Calculated properties

Na2Cu2PH (Pmmn) by HSE06 -> ΔE_f -0.18 eV per atom